DFT results

r2SCAN+U run on FeKPO₄ (space group P1̄) finished: density = 3.19 g/cc
r2SCAN+rVV10 run on SnAg₄TeSe₂ (space group R3̄m) finished: magnetization M = 0.0 Bohr magnetons per atom
r2SCAN+U run on Mn₆Lu₂O₉ (space group Cmcm) finished: cell volume per atom = 12 Å3/atom
derived from G0W0 with the Wannier-Mott model (from r2SCAN) run on LiZn2InSe4 (space group Pmn21) finished: computed distance of the optical gap E_opt from 2.5 eV = 0.32 eV